[optB88-vdW] BaYBi in I4/mmm, (100) surface, 9.8 Å film: surface energy γ = 0.85 J m⁻²
[DFT-PBEsol] monoclinic ScIn₃Ga₄N₈ in Pm, arsenic replacing nitrogen (site 8 of 8), 1 of 16 replaced: substitution energy E_sub = 1.41 eV